{"compound": "Al3InN3As", "space_group": "P3m1", "method": "LDA", "remark": "doubtful: the k-mesh, or the interpolation on it, may be too coarse", "mean density of states in a window of roughly ±0.2 eV centred on EF [states/eV per atom]": 0.136}
{"compound": "AuBNBr", "space_group": "P3m1", "method": "rev-vdW-DF2", "density [g/cc]": 7.674, "mean NN distance [Å]": 1.814, "length of lattice vector a [Å]": 3.436, "c [Å]": 6.386, "⟨d⟩ from the Br site to its 3 NNs [Å]": 2.361}
{"compound": "MgCuAl4O8", "space_group": "F-43m", "system": "-1% uniaxial strain along [001]", "method": "PBEsol", "max. atomic spin moment ms [Bohr magnetons]": 0.609, "strain energy [meV atom⁻¹]": 0.292, "σ_uniaxial (tensile > 0) [GPa]": -0.974}
{"compound": "kesterite ZnCu2GeTe4", "system": "-0.8% biaxial strain in the (001) plane", "method": "r²SCAN", "strain energy [meV atom⁻¹]": 0.842, "mean in-plane stress (negative in compression) [GPa]": -0.617}
{"compound": "Zr3GeO8", "space_group": "Immm", "method": "PBE", "remark": "without LO-TO splitting", "highest Γ-point phonon frequency [1/cm]": 764}
{"compound": "Sn4S3Se", "space_group": "R-3m", "system": "at 1.5 GPa", "method": "PW91", "atomic volume [Å³/atom]": 26}
{"compound": "FeMn2Te3", "space_group": "R-3c", "system": "-1.5% biaxial strain in the (0001) plane", "method": "PET-OMat-S (machine-learned potential)", "atomic volume [Å³/atom]": 21}
{"compound": "BiSbSTe2", "system": "nanosheet", "method": "GLLB-SC", "theoretical Eg (direct) [eV]": 2.010}